Computed values

hybrid DFT (HSE06) predicts that an arsenic-on-sulfur substitution in HgZnC₄N₄S₄ (space group P1) (site fraction 1/8) (remark: doubtful: it includes the strain energy of another functional's geometry) has a substitutional energy of 1.45 eV.